First-principles data

Q: What does HSE06+D3(BJ) give for zinc-blende CdS (space group F-43m, #216)?
A: The computed electronic band gap is 2.20 eV.
When CdS (F-43m) is measured, the band gap is 2.48 eV (cubic).

Task: estimate the DFT-PBE result for tetragonal HfZrSi<sub>2</sub>O<sub>8</sub> (space group I-4, #82).
Answer: cell volume per atom 10.0 Å³ per atom

Task: estimate the DFT-PBEsol result for tetragonal Pb<sub>2</sub>ZrNbO<sub>6</sub> (space group P4/mmm, #123) (+2% uniaxial strain along [001]).
Answer: cell volume per atom 13.8 Å³ per atom

Task: estimate the MACE-MPA-0 (machine-learned potential) result for monoclinic Cd<sub>8</sub>Se<sub>2</sub>Te<sub>3</sub>S<sub>3</sub> (space group Pm, #6).
Answer: ΔE<sub>f</sub> -0.56 eV/atom

Task: estimate the DFT (r2SCAN) result for monoclinic Mg<sub>2</sub>GeHfO<sub>6</sub> (space group Cc, #9).
Answer: electron effective mass 0.43 m_0

Task: estimate the DFT-PBEsol result for tetragonal Sr<sub>2</sub>HfZrO<sub>6</sub> (space group P4/mmm, #123).
Answer: cell volume per atom 13.9 Å³ per atom

Q: What does SevenNet-l3i5+D3(BJ) (machine-learned potential) give for In4GeO8 (space group C2/m)?
A: The polycrystalline shear modulus in the Voigt-Reuss-Hill approximation is 39.47 GPa, the E<sub>VRH</sub> is 99.69 GPa, the isotropic Poisson ratio (VRH) is 0.263, the aggregate compressional wave velocity V<sub>P</sub> is 4.460 km/s, the transverse acoustic velocity v<sub>T</sub> in polycrystalline form is 2.529 km/s and the Debye characteristic temperature from elastic data is 350.2 K.

Q: What does DFT-PBE give for rhombohedral ZnSiN<sub>2</sub> (space group R3m, #160)?
A: The directionally averaged hole effective mass (harmonic mean) is 0.589 m_0, the polycrystalline shear modulus in the Voigt-Reuss-Hill approximation is 91.10 GPa, the E<sub>VRH</sub> is 231.1 GPa, the second-order elastic constant C<sub>11</sub> is 310.8 GPa and the second-order elastic constant C<sub>12</sub> is 106.8 GPa.

Task: estimate the DFT-PBE result for cubic Co<sub>6</sub>NiAg<sub>6</sub>Si<sub>2</sub> (space group Fd-3m, #227).
Answer: total magnetic moment per atom 0.00 μB/atom

Q: What does DFT-PBE give for Al4AsSb3 (space group P-4m2)?
A: The second-order elastic constant C<sub>13</sub> is 38.62 GPa, the second-order elastic constant C<sub>33</sub> is 80.95 GPa and the second-order elastic constant C<sub>44</sub> is 38.75 GPa.

Q: What does DFT-PBEsol give for LaYGa2O6 (space group I-42m) (remark: doubtful)?
A: The directionally averaged hole effective mass (harmonic mean) is 0.938 m_0.

Q: What does DFT-PBE give for Mg3In3Si2 (space group Pm) (-3.6% biaxial strain in the (001) plane, other dimensions held)?
A: The average distance from each atom to its closest neighbor is 2.707 Å, the smallest first-neighbour distance of indium is 2.656 Å and the longest In bond length in the first coordination shell is 3.635 Å.